Calculated properties

When Sc substituting for Ta in theta-TaN in P-6m2 (1 in 18) is calculated with GGA-PBEsol, the D(E) averaged from about 0.4 eV below to about 0.4 eV above E$_F$ is 0.264 states/eV per atom.
We ran rVV10 on NbSn$_2$S$_4$Se$_2$ in C2/m and found that its D(E) averaged from about 0.4 eV below to about 0.4 eV above E$_F$ is 0.358 states/eV per atom.